Simulation summary

Compound & Space group & System & observed & Theory & Remark & Result \\
\hline
rhombohedral Ag$_{3}$AsS$_{3}$ & R3c & substitutional Sb on the As site (SbAs), 1 in every 4 substituted & undoped Ag3AsS3 (R3c): band gap 2.0 eV (approximate) & HSE06@PBE & - & calculated widest gap in the density of states around E$_{F}$ 1.587 eV; calculated HOMO-LUMO gap 1.587 eV \\
rhombohedral LaScAlGaO$_{6}$ & R3 & - & - & r²SCAN & - & volume per atom 10.9 Å3/atom \\
trigonal ordered In$_{0.5}$Ga$_{0.5}$S & P3m1 & two-dimensional structure, 2L & - & HSE06@PBE & - & calculated direct gap E$_{g}$,dir 2.337 eV \\
orthorhombic NbIrGe & Pnma & (001) face, film 14.9 angstroms in thickness & - & GGA-PBE & - & workfunction 4.45 eV \\
tetragonal ordered AuBr$_{0.5}$Cl$_{0.5}$ & I4$_{1}$md & - & - & GGA-PBEsol & - & directional harmonic mean hole mass ⟨1/m$_{h}$*⟩⁻¹ 0.366 m0; highest Gamma-point phonon wavenumber of the calculated cell 312.9 1/cm; ΔE$_{mix}$ vs. I41/amd AuCl and I41/amd AuBr -0.975 meV atom⁻¹ \\
triclinic CuNiZn$_{2}$S$_{8}$ & P$\bar{1}$ & - & - & revTPSS & doubtful: it includes the strain energy of another functional's geometry & enthalpy of formation -0.25 eV per atom \\
monoclinic In$_{2}$Al$_{5}$AsSb$_{4}$P$_{2}$ & Cm & - & - & GGA-PBEsol & - & volume per atom 26.7 Å3/atom \\
AlAs & - & neutral antisite Al on the As sublattice (AlAs), 54-atom cell, As-rich growth conditions & - & MACE-MPA-0 (machine-learned potential) & - & E$_{form}$ 3.50 eV \\
Bi2Sb2Se3Te3 & Pm & sheet, 2 layers & - & PBE+D3(BJ) & doubtful & electron affinity (EA) 4.33 eV \\
trigonal ordered In$_{0.25}$Al$_{0.75}$N & P3m1 & - & - & r²SCAN & - & volume per atom 11.6 Å3/atom \\
monoclinic Si & C2/m & (001) face, 11.1 Å slab, dangling bonds saturated with H & - & GGA-PBE & - & nucleus-to-nucleus film thickness excluding hydrogen atoms 10.29 Å; shortest distance between non-H atoms 2.326 Å \\
Li9Bi2Sb & Immm & - & - & BLYP & doubtful & CBM effective mass 0.36 m0 \\
D022 NbGa$_{3}$ & - & (100) face, film 7.7 angstroms in thickness & - & GGA-PBEsol & doubtful: it includes the strain energy of another functional's geometry & surface energy per unit area 1.77 J/m2 \\
hexagonal SrCuP & P6$_{3}$/mmc & substitutional Mn on the Cu site (MnCu), 1 in every 8 substituted & - & GGA-PBEsol & - & lattice parameter along the a axis 4.059 Å; lattice parameter c 8.548 Å; average distance from the dopant site to its 3 nearest neighbors 2.361 Å; change in average atomic volume 0.922 % \\
rhombohedral CsBrF$_{6}$ & R$\bar{3}$ & - & - & GGA-PBEsol & - & enthalpy of formation -1.61 eV per atom \\
alpha-GeTe & - & (11$\bar{2}$0) face, film 10.4 angstroms in thickness & - & HSE06@PBE & - & ionization energy 4.80 eV \\
trigonal AlInCO & P3m1 & - & - & r²SCAN & - & average DOS within approximately ±0.4 eV of the Fermi level 0.139 states/eV per atom \\
Hf$_{2}$SnS$_{6}$ & - & two-dimensional structure & - & GGA-PBE & - & directional harmonic mean hole mass ⟨1/m$_{h}$*⟩⁻¹ 0.372 m0 \\
cubic KNaTiF$_{6}$ & F$\bar{4}$3m & substitutional Cs on the K site (CsK), 1 in every 4 substituted & - & GGA-PBE & - & substitution energy 0.09 eV \\
trigonal InGaNSb & P3m1 & - & - & MACE-MPA-0 (machine-learned potential) & - & volume per atom 22.4 Å3/atom \\
GaAlN2 & P3m1 & Pb substituting for Ga (site 1 of 2), 1 in 8 & - & HSEsol & - & calculated widest gap in the density of states around E$_{F}$ 1.832 eV; calculated HOMO-LUMO gap 0.000 eV \\
α-La$_{2}$S$_{3}$ & - & (010) face, film 8.2 angstroms in thickness & - & revPBE+D3 & - & ionization energy 4.67 eV \\
rhombohedral GeSc$_{2}$Se$_{2}$Te$_{2}$ & R3m & neutral Sc-site vacancy (VSc) (next to 3 Se and 3 Te), supercell of 28 atoms & - & rVV10 & - & mean radial displacement of the defect's first coordination shell (positive outward) 0.008 Å; largest displacement magnitude among host-lattice atoms 0.594 Å \\
wurtzite CdTe & - & (11$\bar{2}$0) face, film 11.5 angstroms in thickness & CdTe (cubic, F-43m): electron affinity 4.28 eV & r²SCAN & - & electron affinity (EA) 3.70 eV \\
trigonal ordered Cd$_{0.25}$Zn$_{0.75}$S & P3m1 & neutral S-site vacancy (VS) (site 2 of 4), supercell of 32 atoms & - & GGA-PBE & - & mean radial displacement of the defect's first coordination shell (positive outward) -0.100 Å; largest displacement magnitude among host-lattice atoms 0.659 Å \\
4H-SiC & P6$_{3}$mc & (10$\bar{1}$0) face, 8.0 Å slab, dangling bonds saturated with H & - & SevenNet-0 (machine-learned potential) & - & surface formation energy with respect to the bulk and H$_{2}$ molecules -0.164 J/m2 \\
cubic Fe$_{3}$Si & Fm$\bar{3}$m & (110) face, film 4.0 angstroms in thickness & - & GGA-PBE & - & net magnetic moment μ 1.73 μ_B/atom \\
rhombohedral GeBiTe$_{2}$ & R$\bar{3}$m & - & - & GGA-PBE & - & average DOS within approximately ±0.4 eV of the Fermi level 0.505 states/eV per atom \\
α-LiSiNO & - & (100) face, film 7.8 angstroms in thickness & - & GGA-PBEsol & - & surface energy per unit area 1.66 J/m2 \\
rhombohedral ordered HgSe$_{0.4}$Te$_{0.6}$ & R3m & (11$\bar{2}$0) face, film 4.5 angstroms in thickness & - & GGA-PBEsol & - & electron affinity (EA) 3.93 eV \\
monoclinic ordered Sn$_{0.5}$Ge$_{0.5}$O$_{2}$ & P2$_{1}$/c & (010) face, film 7.0 angstroms in thickness & - & GGA-PBE & - & mean distance to the closest neighbouring atom 1.905 Å; slab thickness between the outermost nuclei 6.740 Å; closest atom–atom distance 1.822 Å \\
HfTi2N3 & P-3m1 & neutral N vacancy (next to 6 Ti), 24-atom cell, from the pure elements & - & r²SCAN & - & E$_{form}$ 3.28 eV \\